Calculated properties

[DFT-HSE06] tetragonal BiNaCs2I6 (I4/m): calculated least direct gap = 3.34 eV
[r2SCAN+rVV10] orthorhombic CrK2Se2 (Ibam): bulk modulus = 25 GPa